DFT results

[MACE-MPA-0 (machine-learned potential)] ScInAlGaO6 (space group R3): bulk elastic modulus = 167 GPa
[SevenNet-l3i5 (machine-learned potential)] Tl2VCS (space group P-6m2): bulk elastic modulus = 79 GPa
[r2SCAN+D4] B3 AgBr: bulk elastic modulus = 34 GPa [lab value: AgBr (Fm-3m): bulk modulus = 40.7 GPa (298 K, adiabatic)]
[Stillinger-Weber (force field)] ordered Hg0.5Zn0.5Se0.5Te0.5 (space group R3m): bulk elastic modulus = 56 GPa
[DFT-PBEsol] titanium molybdenum cobalt silicide TiMoCo2Si2 (space group Pmc21): bulk elastic modulus = 231 GPa
[SevenNet-0 (machine-learned potential)] NaLi3H8O4Cl4 (space group C2/m): bulk elastic modulus = 24 GPa
[SevenNet-0 (machine-learned potential)] tantalum tungsten silicide Ta2WSi6 (space group C222): bulk elastic modulus = 194 GPa
[DFT-PBEsol] WGeSi (space group I4mm): bulk elastic modulus = 211 GPa
[DFT-r2SCAN] RbCdBr3 (space group Pm-3m): bulk elastic modulus = 30 GPa
[SevenNet-0 (machine-learned potential)] HfZr2MoB8 (space group Pmmm): bulk elastic modulus = 260 GPa
[MACE-MPA-0+D3(BJ) (machine-learned potential)] KH2P (space group P21/m): bulk elastic modulus = 22 GPa
[PET-OMat-S (machine-learned potential)] InGaNAs (space group R3m): bulk elastic modulus = 80 GPa
[SevenNet-0 (machine-learned potential)] GeC7 (space group P-43m): bulk elastic modulus = 248 GPa
[DFT-PBEsol] hafnium nitride Hf3N4 (space group I-43d): bulk elastic modulus = 138 GPa [lab value: Hf3N4 (phase not stated): bulk modulus = 227 GPa]
[GFN1-xTB (tight binding)] B4AsN3 (space group P-43m): bulk elastic modulus = 280 GPa
[Stillinger-Weber (force field)] ordered Hg0.75Zn0.25Se0.5Te0.5 (space group Cm): bulk elastic modulus = 51 GPa